compound; symmetry; system; method; result
Ni2Al3; P-3m1; V on Ni's site; DFT (r2SCAN); "q_Bader(V) -0.25 e; V magnetic moment 2.34 μB; relaxation volume 10.1 Å3; nearest V–Al separation 2.49 angstrom; nearest V–Ni separation 2.69 angstrom"
dinickel silicide; Pnma; interstitial vanadium diffusion, c > a > b; DFT (r2SCAN); "QB(V, TS) from Bader charge analysis 0.95 e; magnetic moment of V at the transition state 0 μB; relaxation volume ΔV_rel at the transition state 22.9 Å3; shortest V–Ni separation in the transition-state geometry 2.13 angstrom; shortest V–Si separation in the transition-state geometry 2.23 angstrom"
vanadium disilicide; P6222; C40 phase; DFT (r2SCAN); "Bader charge of V on the site beside 10 Si 0.84 e; Bader charge of Si at the site neighbouring 5 Si and 5 V -0.42 e"
one vanadium atom on free-standing monolayer 1H-MoTe2 with oxygen in place of one tellurium of the upper face; -; adsorption geometry, approach from the underside; r²SCAN+rVV10; "QTAIM charge of V 0.80 e; V magnetic moment (Hirshfeld) 3.31 μB; total magnetic moment 5 μB; minimum V–Te separation 2.59 angstrom; minimum V–Mo separation 3.13 angstrom"